First-principles data

Ta3Si5C8 (space group P3m1); HSE06 hybrid DFT; calculated bandgap energy: 0.00 eV
tetragonal Fe4IrGa5 (space group P4/mmm); rSCAN; calculated bandgap energy: 0.00 eV
orthorhombic Li9BiSb2 (space group Immm), +0.75% biaxial strain in the (001) plane; HSE06 hybrid DFT; calculated bandgap energy: 1.01 eV
trigonal Ge7SiC4 (space group P3m1); HSE06 hybrid DFT; calculated bandgap energy: 0.00 eV
Hf3Nb3Ru4Ir2 (space group P4/mmm); HSEsol; calculated bandgap energy: 0.00 eV
trigonal NbW3Se5Te3 (space group P3m1), +3% uniaxial strain along [0001], other dimensions held; r2SCAN+SOC; calculated bandgap energy: 0.00 eV
monoclinic Rb2CaMgSb2 (space group P21/m); N12; calculated bandgap energy: 1.00 eV
orthorhombic lanthanum titanium trioxide (space group Pnma), +6.75% shear strain between [010] and [001]; optB88-vdW; calculated bandgap energy: 0.00 eV [experimental value: unstrained LaTiO3 (orthorhombic perovskite, Pbnm, Pnma): band gap 0.2 eV]